Simulation summary

Sn2Li2BrCl5 (space group P1) by hybrid DFT (HSE06) → formation energy per atom -1.36 eV atom⁻¹
Al2PtRh (space group Cmmm) by r2SCAN+SOC → formation energy per atom -1.05 eV atom⁻¹
GaAl3C2O2 (space group Fmm2) by hybrid DFT (HSE06) → formation energy per atom -1.17 eV atom⁻¹
PtTaS3Se (space group P3m1) by MS0 (remark: doubtful: it includes the strain energy of another functional's geometry) → formation energy per atom -0.61 eV atom⁻¹
NbAgIn2 (space group P4/mmm) by r2SCAN+SOC → formation energy per atom -0.03 eV atom⁻¹
AgCuSn2 (space group P4/mmm) by r2SCAN+rVV10+SOC → formation energy per atom 0.21 eV atom⁻¹
Cu3Ir (space group I4/mmm) by DFT (LDA) (remark: doubtful: it includes the strain energy of another functional's geometry) → formation energy per atom 0.19 eV atom⁻¹
Cs2PoCl6 (space group Fm-3m) by DFT-PBEsol → formation energy per atom -1.46 eV atom⁻¹
Ca2SiAl (space group Cmcm) by r2SCAN+D3(BJ)-ATM → formation energy per atom -0.41 eV atom⁻¹
W4S2TeSe5 (space group Cm) by r2SCAN+rVV10 → formation energy per atom -0.62 eV atom⁻¹
VGeAs (space group I4mm) by SCAN → formation energy per atom -0.24 eV atom⁻¹
NiCaSi2 (space group R-3m) by DFT (r2SCAN) → formation energy per atom -0.60 eV atom⁻¹
ZrRu4Ge3 (space group Im-3m) by hybrid DFT (HSE06) → formation energy per atom -0.59 eV atom⁻¹
PbNi2O4 (space group Fd-3m) by mBEEF (remark: doubtful: it includes the strain energy of another functional's geometry) → formation energy per atom -1.14 eV atom⁻¹
Zn2CdTe3 (space group C2221) by DFT-PBEsol → formation energy per atom -0.39 eV atom⁻¹
Pb3Si4 (space group R-3m) by optPBE-vdW (remark: doubtful: it includes the strain energy of another functional's geometry) → formation energy per atom 0.44 eV atom⁻¹
BaMgRh2N2 (space group P4/mmm) by PET-OMAD-S (machine-learned potential) → formation energy per atom -0.14 eV atom⁻¹
HgGa7 (space group Fm-3m) by PET-OMat-S (machine-learned potential) → formation energy per atom 0.06 eV atom⁻¹
Co5IrNb2 (space group Amm2) by hybrid DFT (HSE06) → formation energy per atom 0.16 eV atom⁻¹
Ag4Mg2La (space group I4/mmm) by r2SCAN+rVV10 → formation energy per atom -0.27 eV atom⁻¹
CuPtW (space group P4/nmm) by MACE-MPA-0 (machine-learned potential) → formation energy per atom -0.16 eV atom⁻¹
Cd4S2SeTe (space group Amm2) by vdW-DF-C09 → formation energy per atom -0.54 eV atom⁻¹
AuCaBaP (space group F-43m) by SevenNet-l3i5 (machine-learned potential) → formation energy per atom -0.85 eV atom⁻¹
Mg3ZnSe4 (space group P-43m) by DFT (LDA) → formation energy per atom -1.08 eV atom⁻¹
InMo4B2P (space group P-6m2) by optB88-vdW → formation energy per atom -0.28 eV atom⁻¹
CuMg3Zn2 (space group Amm2) by DFT (r2SCAN) → formation energy per atom -0.06 eV atom⁻¹
Zn3HgSeTeS2 (space group Pmm2) by DFT-PBEsol → formation energy per atom -0.52 eV atom⁻¹
Hg8S6TeSe (space group Pm) by PET-MAD-S 1.6 (machine-learned potential) → formation energy per atom -0.22 eV atom⁻¹
ZnLaPO (space group R-3m) by MACE-MPA-0 (machine-learned potential) → formation energy per atom -1.98 eV atom⁻¹
Bi2S2BrI (space group Pmm2) by SG4 (remark: doubtful: it includes the strain energy of another functional's geometry) → formation energy per atom -0.51 eV atom⁻¹
LiBa2NS (space group P4/mmm) by DFT-PBEsol (remark: doubtful: two programs disagree under PBEsol) → formation energy per atom -1.09 eV atom⁻¹
V4SeS7 (space group R3m) by vdW-DF2 → formation energy per atom -0.94 eV atom⁻¹